ReMn₂CuSi₅ (space group Imm2, No. 44)
functional: r2SCAN
magnetic moment per atom: 0.00 Bohr magnetons per atom

zirconium(III) nitride (space group P6₃/mmc, No. 194)
functional: r2SCAN
rigidity modulus: 155 GPa
modulus of elasticity in tension: 388 GPa
measured: ZrN (Fm-3m): shear modulus = 160 GPa; ZrN (fcc, Fm-3m): Young's modulus = 510 GPa